Simulation summary

formula; case; theory; remark; ΔE_B(Zn 1s, initial state) with respect to the pristine-film Zn average [eV]; initial-state ΔBE(Zn 1s) vs. the same atom without the defect [eV]
amorphous In-Zn-O with In:Zn = 1:5; "Zn atom (bonded to 3 O and 1 H; to 4 O without the defect; 1.73 Å from the defect) at an O vacancy holding one H (charge +1; as H on metal; the missing O was bonded to 1 In and 3 Zn; nearest metals Zn at 2.1 Å, Zn at 2.2 Å, Zn at 2.4 Å, In at 2.4 Å and Zn at 3.1 Å)"; DFT-r2SCAN; "not checked against measurements; a learned potential made the glass; without the cell's charged background, about 0.2 eV higher per unit of positive charge; with the core hole its sign may differ"; 0.47; 0.42